Simulation summary

monoclinic hafnium dioxide (No. 14), H–C complex (Hᵢ–C_{O}), oxygen site having 4 hafnium neighbours, mean distance 2.20 Å, excess of spin-up over spin-down worth 1 μB at charge 0 and 0 μB at charge -1, charge 0 relaxed to a metastable form by HISS (remark: one charge is never the lowest (negative U); such barriers missed their lab check, and real ones can be far lower) => Eb,n (classical, CC diagram, q = 0 before capture) 1.04 eV, Marcus barrier for electron capture in charge state 0 1.06 eV